Calculated properties

compound & symmetry & system & functional & result & experiment \\
\hline
ordered Mg$_{0.25}$Zn$_{0.75}$S$_{0.75}$Se$_{0.25}$ & Amm2, #38 & under biaxial strain of -3% in the (001) plane & r2SCAN & longest Se bond length in the first coordination shell 2.440 Å; perpendicular strain ε$_{⊥}$ along the (001) normal 3.607 % & - \\
trigonal selenium & - & under biaxial strain of +1.5% in the (0001) plane & HSE06+D3(BJ) & calculated energy band gap 1.74 eV & unstrained Se (hexagonal, P3121): band gap = 1.74 eV (300 K, direct) \\
Cu$_{2}$AgSbTe$_{4}$ & I-42m, #121 & under biaxial strain of -1.5% in the (110) plane & PBEsol & density of electronic states g(E) within roughly 0.2 eV on either side of the Fermi level 0.260 states/eV per atom; E$_{strain}$ 3.262 meV atom⁻¹; average in-plane stress (tensile positive) -1.238 GPa & - \\
B$_{2}$Al$_{3}$N$_{3}$P$_{2}$ & R3m, #160 & - & r2SCAN & formation enthalpy -0.58 eV atom⁻¹ & - \\